Task: estimate the r2SCAN+rVV10 result for layered hexagonal (held flat) ZnO with Ca on 4.17% of the cation sites (stress-free, one quasi-random Zn46Ca2O48 cell).
Answer: mean qB(Zn) 1.31 e, mean qB(Ca) 1.52 e and mean qB(O) -1.32 e